First-principles data

## CsHgInCl6 (P312)
DFT (PBEsol) results
compression modulus: 16 GPa

## In2AlGa3P6 (P1)
DFT (PBEsol) results
compression modulus: 79 GPa